DFT results

Crystal; Space group; System; Functional; Remark; Result
Ti5Si3; P63/mcm; Ca migration by the vacancy mechanism, on Ti's site, paired with a vacancy of Ti, rich limits set by the pure elements or spontaneous vacancies, ignoring other compounds; optB86b-vdW on r2SCAN geometries; "the same calculation in r2SCAN missed its lab check; an upper bound; diffusion in real samples may be far faster"; "activation energy of diffusion with equilibrium vacancies, Ti-rich 5.46 eV; activation energy of diffusion with equilibrium vacancies, Si-rich 4.22 eV"
rhombohedral LaAlO3; R-3c; Hf on Al's site next to a vacancy of La, in its lowest form at each charge; HSEsol; "rough, as the host's stress is far from linear; the supercell may bias an open shell's anisotropy; not checked against measurements"; "lowest diagonal component of the elastic dipole tensor in its principal axes, for charge state -1 and a Fermi level at the valence band edge (positive if it swells the crystal) 6.8 eV; second-largest principal value of the elastic dipole tensor Pij at q = -1 with the Fermi level at the valence band edge (positive sign for expansion) 24.0 eV; largest principal elastic dipole component, q = -1, Fermi level referenced to and set at the VBM (positive sign for lattice dilation) 25.3 eV"
a 6-atom Mg cluster on bare C54-TiSi2(001); -; lowest form found, unreacted with the surface; r2SCAN+rVV10; "this method missed its lab check; a larger cell may hold a lower, longer shape; rests on an intact structure that is metastable against reacting with the surface; the thin slab distorts; the surface is metastable, as it has a lower form"; "binding energy per atom relative to isolated adatoms (positive = bound) 0.49 eV; dissociation energy for loss of one atom as an isolated adatom 0.60 eV; E_form per atom (vs. bulk metal) 0.08 eV; per-atom atomisation energy of the adsorbed cluster into gas-phase atoms, leaving the clean slab 1.73 eV; energy to split into supported clusters of 4 and 2 atoms 0.76 eV; energy to split into supported clusters of 3 and 3 atoms 0.58 eV"
gaseous NbF5(OMe2); -; name: (dimethyl ether)pentafluoroniobium; ωB97M-V//ωB97X-D3(BJ); -; "Nb 4d character of the excess-electron orbital in the relaxed anion 71 %; F 2p character of the excess-electron orbital in the relaxed anion 20 %; proportion of the added electron's orbital lying outside the occupied shells of the free atoms at the optimized anion geometry 9 %; √⟨r²⟩ of the excess-electron orbital at the anion's equilibrium structure 1.3 Å"
ferroelectric LiTaO3; R3c; Sc on Li's site; DFT-HSE06; this charge state isn't settled; "nearest-neighbor Sc-O distance (charge state +2) 2.04 Å; distance of the Sc atom from the lattice site, charge +2 0.02 Å"
cubic ordered AlSb₀.₇₅As₀.₂₅; P4̄3m, cubic; point defect H_Sb, atomically ordered alloy; r2SCAN+rVV10 with HSE06 band edges; a charge may not be stable; lowest charge state that is stable -2 e
gaseous Au2(C10H17N2)2 in the saturated vapor over solid Au2(C10H17N2)2 (C10H17N2 has SMILES CC1(C)CC2CC(C)(C)[N-]C2=N1); -; molecular crystal, orthorhombic, Pbca, Z = 4; r2SCAN+rVV10//rev-vdW-DF2; "the same calculation in rev-vdW-DF2 missed its lab check on differences between like compounds; melting and decomposition are ignored"; mole fraction at the temperature giving a vapor pressure of 1 Torr 1
bixbyite In2O3; Ia-3; Mo on In's site next to Si on In's site, charge +2, C1 symmetry, local vibrational mode: the 4th highest of 4 found about its light atoms; DFT-r2SCAN; -; "fraction of the mode's kinetic energy on an O atom 1.70 Å from the defect's Si (larger fraction of 2 such atoms) 0.32; fraction of the mode's kinetic energy on an O atom 1.70 Å from the defect's Si (smaller fraction of 2 such atoms) 0.25; fraction of the mode's kinetic energy localized on the defect's Si atom 0.20; fraction of the mode's kinetic energy on one O atom 1.68 Å from the defect Si atom 0.06; angle of the mode eigenvector to a ⟨100⟩ axis at the defect's silicon atom 16 degrees"
HCHO(ads) → HCO(ads) + H(ads) on ε-TaN(101̄1) (N termination); -; -; harmonic transition-state theory on optB88-vdW//rev-vdW-DF2; the same calculation in rev-vdW-DF2 missed its lab check on barriers; "200 °C forward rate constant, log10(k/s⁻¹) 7.3; 300 °C forward rate constant, log10(k/s⁻¹) 8.3; 400 °C forward rate constant, log10(k/s⁻¹) 9.0; lg(k_rev/s⁻¹) at 300 °C, site-normalised, unit coverages 1.5; log10 of the reaction probability per incident gas molecule at 300 °C 0.0"
freestanding (100)-oriented nonpolar Pbcn ZrO₂ thin film with a thickness of 6 cation layers; -; indexed in a 5.0 × 5.6 × 5.2 Å basis, double-sided replacement of oxygen with NH, 1 per side per 29 Å² cell; r2SCAN on r2SCAN+rVV10 geometries; "not checked against measurements; the Pbcn crystal isn't quite a minimum; it may have no barrier to the lower form; only metastable"; "surface energy σ (mean of both faces, relative to the crystal and free NH3 and H2O at 0 K) 2.6 J/m²; E_form referenced to monoclinic P21/c bulk and free molecular NH₃ and H₂O at 0 K 900.3 meV per cation"
Si(110) surface with each topmost Si atom bonded to one H atom; -; "etch step (*Si)SiF3 + F2(g) → *SiF + SiF4(g) (F2 breaking the last Si-Si back bond; once the site has reacted with 2 HF), lateral cell size: 1.25 nm²"; RPBE//r2SCAN+rVV10; "not checked against measurements; may include the relief of strain in an etched pit"; energy of the separated products relative to the separated reactants -9.43 eV
interstitial oxygen close to the interface of m-ZrO₂(001) with amorphous SiO₂; -; 3.6 Å into the monoclinic ZrO2 from interface 1, bonded to 1 O + 3 Zr at charge +2, bonded to 3 Zr at charge -2; DFT-r2SCAN; "one site in one model; shallow levels aren't counted; includes a wider rearrangement of the stack; the defect moves or rebonds away from this site; its depth differs with its charge"; "thermodynamically stable charge state at EF = E_VBM of monoclinic ZrO₂ 2 e; q_stable (EF at CBM of m-ZrO₂) -2 e"
hydroxylated α-cristobalite SiO₂(101) (single silanols, 4.9 OH/nm²); -; "band of the rock of CH2 bonded to C and N (mixed with the rock of CH3 bonded to C; the 2nd highest in wavenumber of 3 such; one mode per cell) at the reacting site after the step O-H* + Hf(NEt2)4 → O-Hf(NEt2)3* + HNEt2, slab model with a cell area of 1.6 nm²"; rev-vdW-DF2; "such values missed their lab check in r2SCAN+rVV10; the product may have lower forms"; band position (harmonic approximation) 1115 cm-1
wurtzite aluminum nitride; P6₃mc, hexagonal; V_N-Ga_Al, spin magnetic moments of 0 and 1 μB in charge states -1 and -2, respectively, metastable in charge state -1; HISS + one-dimensional multiphonon theory with HSE06 coupling; "a lower electronic state was found; the carrier changes its orbital on the way; from an extrapolated curve; other routes probably dominate; such values missed their lab check badly, and real capture can be far faster"; electron trapping cross-section at 300 K, direct multiphonon mechanism, trap charge -1 before capture 2.6e-19 cm²
amorphous In-Ga-Zn oxide (In:Ga:Zn = 2:1:3); -; "O atom (bonded to 1 In, 1 Ga and 1 Zn; 2.86 Å from the defect) at an O vacancy (charge 0; the missing O was bonded to 1 Ga and 2 Zn; nearest metals Ga at 1.4 Å, Zn at 1.5 Å, Zn at 2.1 Å, Zn at 3.1 Å and In at 3.5 Å)"; DFT-r2SCAN; "not checked against measurements; a learned potential made the glass; with the core hole its sign may differ"; "O 1s binding energy shift without final-state effects, relative to the O average in the defect-free film -0.29 eV; ΔEB(O 1s, initial state) with respect to the same site in the defect-free cell -0.01 eV"
reaction Al(CH₃)₃* → Al(CH₃)₂* + CH₃* on the Al/Ir termination of IrAl(110) precovered by PF₃ at 2.9 per nm²; -; periodic surface cell of 1.02 square nanometres; harmonic transition-state theory on rev-vdW-DF2; "this method missed its lab check on clean surfaces' barriers; a bond is so stretched that an adsorbate may be little more than its pieces; an adsorbed state may be short-lived; no saddle, as the path falls straight to the products"; "200 °C forward rate constant, log10(k/s⁻¹) 13.0; 300 °C forward rate constant, log10(k/s⁻¹) 13.1; 400 °C forward rate constant, log10(k/s⁻¹) 13.1"